Calculated properties

IrNiSn₄ (space group P4/mmm, no. 123), (101) slab, d_slab = 3.6 Å by PBEsol+DMFT → calculated band gap E_g 0.00 eV
Bi₂CoLa₄ (space group I4/mmm, no. 139) by r²SCAN → calculated band gap E_g 0.00 eV
CuGaIrV (space group F4̄3m, no. 216), (110) slab, d_slab = 6.3 Å by HSE → calculated band gap E_g 0.00 eV
BaGe₆MgN₆O₆Pb (space group R3, no. 146) by HSE12s → calculated band gap E_g 4.35 eV
URuB4 (space group Cmmm), (010) surface, 14.0 Å film by HISS → calculated band gap E_g 0.00 eV
TaMoO4 (space group I41md), (110) surface, 7.3 Å film by GGA-PBEsol → calculated band gap E_g 0.00 eV
CY (space group C2/m, no. 12), (010) slab, d_slab = 5.2 Å by HSE → calculated band gap E_g 0.00 eV
wolframite-type GaNbO₄ by r²SCAN → calculated band gap E_g 3.57 eV